r²SCAN+U run on TlNpSnCl6 [P-31c] finished: calculated band gap = 2.8 eV